DFT results

| Crystal | Symmetry | Case | Theory | Remark | Heat of formation [eV atom⁻¹] | expt. |
|---|---|---|---|---|---|---|
| BGaIn₂N₄ | Pmm2, #25 | - | rev-vdW-DF2 | - | 0.2 | - |
| Al₃AsGa₂N₄ | Imm2, #44 | - | MS2 | - | -0.8 | - |
| scandium tantalum chloride ScTaCl₈ | P2, #3 | - | PW91 | doubtful: it includes the strain energy of another functional's geometry | -1.7 | - |
| ordered ScIn₀.₅Ga₀.₅O₃ | R3, #146 | 12% unlike-species pairs, R3 ordering | MACE-MPA-0 (machine-learned potential) | - | -2.7 | - |
| iron iodide FeI₂ | P-3m1, #164 | - | PW91 | doubtful: it includes the strain energy of another functional's geometry | -0.3 | formation enthalpy = -116.4 kJ/mol (298 K) |
| ordered RbCaCl₂.₅Br₀.₅ | Cmmm, #65 | - | r2SCAN | doubtful: it includes the strain energy of another functional's geometry | -2.5 | - |
| intermetallic Ru₃Ir₂NiCu₂ | C222, #21 | - | PBEsol | - | 0.2 | - |
| ilmenite CoSnO3 | R-3 | - | PBE+U | - | -1.8 | - |
| CaSn2AsBi | P3m1 | - | LDA | - | -0.2 | - |
| Ca₂ClN | P-3m1, #164 | - | SevenNet-0+D3(BJ) (machine-learned potential) | - | -1.7 | - |
| TiSi3O8 | R-3m | R-3m order with 50% unlike pairs | SevenNet-0+D3(BJ) (machine-learned potential) | - | -2.8 | - |
| barium bismuth tantalum oxide Ba₂BiTaO₆ | C2/m, #12 | - | PBEsol | doubtful: it includes the strain energy of another functional's geometry | -2.6 | - |